DFT results

crystal & space group & method & result \\
\hline
yttrium rhodium phosphide YRh₃P₂ & C2/m & DFT (r2SCAN) & interband ε2 (3 eV) 13; interband ε2 (5 eV) 8.4 \\
francium gadolinium selenide FrGdSe₂ & R-3m & r2SCAN+rVV10 & electrons per atom (filled shells, Gd 5d) 1.8; electrons per atom (filled shells, Gd 4f) 7.1; band centre from the valence band top (filled shells, Gd 4f) -4.28 eV; electrons per atom (filled shells, Se 4p) 4.9; band centre from the valence band top (filled shells, Se 4p) -1.36 eV \\